We ran WC on HfZrW₃Ti₃Si₈ (Pmm2) (remark: doubtful: it includes the strain energy of another functional's geometry) and found that its formation energy is -0.4 eV per atom.